First-principles data

| crystal | space group | system | method | remark | result |
|---|---|---|---|---|---|
| trigonal NaKTeBr6 | P312, #149 | neutral interstitial Br (Br_i), 27 atoms per supercell | LDA | - | total magnetic moment per cell 1 μ_B; maximum local spin moment 0.342 μ_B |
| trigonal TeAs2 | P-3m1, #164 | neutral As vacancy (V_As) (site 1 of 3), 63 atoms per supercell | rVV10 | doubtful | total magnetic moment per cell 0.363 μ_B; maximum local spin moment 0.019 μ_B |
| cubic IrMnTiGe | F-43m, #216 | neutral Ge on the Ir site (Ge_Ir), 32 atoms per supercell | r²SCAN | - | total magnetic moment per cell 1 μ_B; maximum local spin moment 0.295 μ_B |
| cubic Sr3BaO4 | Pm-3m, #221 | P on the O site (P_O) (next to 6 Sr), site fraction 1/16 | r²SCAN | - | total magnetic moment per cell 1 μ_B |
| monoclinic TaInBaO5 | C2/c, #15 | neutral In on the Ta site (In_Ta), 32 atoms per supercell | r²SCAN | - | total magnetic moment per cell 2 μ_B; maximum local spin moment 0.531 μ_B |
| monoclinic VAlSrO5 | C2/c, #15 | neutral vanadium on the Sr site, 32 atoms per supercell | r²SCAN | - | total magnetic moment per cell 3 μ_B |
| wolframite-type MgWO4 | P2/c | Cu substituting for Mg, 1 in 4 | LDA+U | - | total magnetic moment per cell 1 μ_B; maximum local spin moment 0.702 μ_B |
| La2W2O9 | P-1 | Sr substituting for La (site 2 of 2), 1 in 4 | PBEsol+SOC | - | total magnetic moment per cell 0.999 μ_B; maximum local spin moment 0.445 μ_B; magnitude of the largest atomic orbital magnetic moment 0.001 μ_B |
| Rb2ThCl2I4 | C2/m | neutral Cl vacancy, 36-atom cell | r²SCAN | - | total magnetic moment per cell 1 μ_B; maximum local spin moment 0.415 μ_B |
| K4InBr5 | I4/m | S substituting for Br (next to 2 In and 4 K), 1 in 20 | GGA-PBEsol | - | total magnetic moment per cell 0.993 μ_B; maximum local spin moment 0.195 μ_B |
| galena (lead(II) sulfide) | Fm-3m, #225 | Mo on the Pb site (Mo_Pb), site fraction 1/16 | LDA | doubtful: the moment doesn't fit the electron count, so bands are partly filled on this k-mesh | total magnetic moment per cell 3.263 μ_B; maximum local spin moment 2.434 μ_B |
| ZnN6 | C2 | Ge substituting for N (site 6 of 8), 1 in 48 | r2SCAN+D3(BJ)-ATM | - | total magnetic moment per cell 1 μ_B; maximum local spin moment 0.221 μ_B |
| monoclinic Al2FeLiO6 | C2/m, #12 | Mn on the Fe site (Mn_Fe), site fraction 1/5 | N12 | not the ground state | total magnetic moment per cell 14 μ_B; maximum local spin moment 2.272 μ_B |
| BSF | Amm2 | neutral Li interstitial, 24-atom cell | N12 | doubtful | total magnetic moment per cell 0.006 μ_B; maximum local spin moment 0.001 μ_B |
| tetragonal magnesium aluminum oxide | I41/amd, #141 | Cr on the Al site (Cr_Al), site fraction 1/8 | GGA-PBEsol | - | total magnetic moment per cell 3 μ_B; maximum local spin moment 2.798 μ_B |
| monoclinic dicesium uranyl tetrachloride | C2/m, #12 | neutral Cs vacancy (V_Cs), 36 atoms per supercell | GGA-PBEsol | - | total magnetic moment per cell 0.984 μ_B; maximum local spin moment 0.065 μ_B |
| tetragonal actinium oxybromide | P4/nmm, #129 | neutral Br vacancy (V_Br), 24 atoms per supercell | mTASK | - | total magnetic moment per cell 0.999 μ_B; maximum local spin moment 0.031 μ_B |
| β-beryllia | - | Sb on the Be site (Sb_Be), site fraction 1/32 | r2SCAN+D3(BJ)-ATM | - | total magnetic moment per cell 1 μ_B; maximum local spin moment 0.155 μ_B |
| cubic MnCs2Cl6 | Fm-3m, #225 | neutral Cl vacancy (V_Cl), 36 atoms per supercell | r²SCAN | - | total magnetic moment per cell 13 μ_B; maximum local spin moment 3.680 μ_B |
| triclinic ZnCs2P2Se6 | P-1, #2 | As on the Se site (As_Se) (site 1 of 6), site fraction 1/24 | RS-DDH | - | total magnetic moment per cell 1 μ_B; maximum local spin moment 0.268 μ_B |
| alpha-uranium(VI) oxide | P-3m1, #164 | P on the O site (P_O) (2-fold site), site fraction 1/27 | r²SCAN | - | total magnetic moment per cell 1 μ_B; maximum local spin moment 0.400 μ_B |
| tetragonal Al4ScN5 | I-4m2, #119 | neutral Sc vacancy (V_Sc), 50 atoms per supercell | optPBE-vdW | - | total magnetic moment per cell 3 μ_B; maximum local spin moment 0.417 μ_B |
| monoclinic Ge7Si7C2 | Cm, #8 | neutral H in an interstitial position (H_i), 32 atoms per supercell | GGA-PBEsol | doubtful: it relaxed to a cell whose proportions differ from the given one's by over 8% | total magnetic moment per cell 0.497 μ_B; maximum local spin moment 0.080 μ_B |
| triclinic TiHfPb2O6 | P-1, #2 | N on the O site (N_O) (site 6 of 6), site fraction 1/24 | GGA-PBEsol | doubtful: it relaxed to a cell whose proportions differ from the given one's by over 8% | total magnetic moment per cell 1 μ_B; maximum local spin moment 0.412 μ_B |